[PBEsol+DMFT at 600 K with a fixed double counting, paramagnetic] AlGaFe2 [Pmmm, no. 47]: PM-state E_gap (DMFT) = 0.0 eV, DMFT mass enhancement = 4.08, coefficient of the T-linear electronic heat capacity per formula unit in DMFT = 76.8 mJ/(mol K²), largest DMFT instantaneous local moment m_inst along the spin quantisation axis = 2.15 μB, DMFT local moment m_loc on long timescales = 1.54 μB